First-principles data

Crystal; System; Functional; Remark; Result
diamond (carbon); Ru_C center, charge +1, spin 1/2, about D2d symmetry, nucleus: C with 4 C at 1.54 to 1.56 Å, 2.97 Å from the atom with the most spin, mean of 4 alike; HSE06; -; "¹³C isotropic hyperfine parameter a_iso -1.26 MHz; anisotropic ¹³C HFC A_aniso (A∥ = A_iso + 2A_aniso) 0.74 MHz; spin density integrated over the atom's Voronoi cell 0.000 electrons; p-orbital spin population in the atom's PAW sphere -0.001 electrons"
4H-silicon carbide; Au_i center, 4H polytype, charge 0, spin 1/2, about C1 symmetry, nucleus: C with 4 Si at 1.88 to 1.91 Å, 2.78 Å from the atom with the most spin; DD-PBE0 on HSE06 geometries; this charge is never the stable one; "¹³C isotropic hyperfine parameter a_iso 17.4 MHz; anisotropic ¹³C HFC A_aniso (A∥ = A_iso + 2A_aniso) 2.92 MHz; spin density integrated over the atom's Voronoi cell 0.036 electrons"